3C-silicon carbide, interstitial C, 3C polytype, charge 0, spin 1, about D2d symmetry / DD-PBE0 on HSE06 geometries (remark: such values missed their lab check; not corrected for spin contamination) / electron spin dipole-dipole part of the fine-structure parameter D: 2308 MHz / spin-spin ZFS parameter abs(E_SS): 0.00 MHz
gas-phase dissociative ionization e⁻ + Ru(chd)(CO)3 → Ru(CO)3⁺ + chd + 2 e⁻, chd: 1,3-cyclohexadiene / ωB97M-V//ωB97X-D3(BJ) (remark: not checked against measurements) / thermodynamic energy threshold E_thr at 0 K: 9.94 eV